the gas-phase dissociative electron attachment e⁻ + Hf(NMe2)2(OH) → Hf(NMe2)(OH)⁻ + NMe2 was studied in r2SCAN-D4//ωB97X-D3(BJ) (remark: not checked against measurements), where its thermodynamic threshold energy at 0 K equals 3.56 eV.
Within harmonic transition-state theory on RPBE//rev-vdW-DF2, SiH3Cl_ads → SiH3_ads + Cl_ads on silicon-terminated Mo5Si3(110) (remark: a lower path, on which other bonds change too, may exist; it probably has a faster way to split) is found to have a decadic logarithm of the forward rate coefficient in s⁻¹ at 200 °C of -0.2, a decadic logarithm of the forward rate coefficient in s⁻¹ at 300 °C of 2.0, a decadic logarithm of the forward rate coefficient in s⁻¹ at 400 °C of 3.6, a common logarithm of the rate constant of the back reaction in s⁻¹ per site, at 300 °C and unit coverages of -3.9 and a common logarithm of the reaction probability per molecule striking the surface from the gas at 300 °C of -9.8.
SiGe (F-43m) with Tl on 6.25% of the Ge sites (1.5×10²¹ cm⁻³) (ordered alloy, periodic array of neutral dopants, at the undoped r2SCAN lattice, no spin-orbit coupling) was studied in HSE06 on r2SCAN geometries (remark: not checked against measurements), where its Bloch character of the unfolded band at the Fermi energy equals 67 %, its Tl-projected weight of the band at E_F equals 11 % and its wavefunction weight of the undoped band on the replaced atom at k_F equals 3.7 %.
A missing oxygen atom neighboring a missing silicon atom in zircon-type hafnium orthosilicate (charge -1, spin 1/2, about C1 symmetry, nucleus: Hf with 8 O at 2.05 to 2.27 Å, 2.05 Å from the atom with the most spin) was studied in DD-PBE0 on HSE06 geometries (remark: this charge is never the stable one; the isotropic part lacks core polarization), where its isotropic hyperfine coupling constant of ¹⁷⁷Hf equals -8.85 MHz and its dipolar ¹⁷⁷Hf hyperfine coupling constant T (A∥ = a_iso + 2T) equals 2.67 MHz.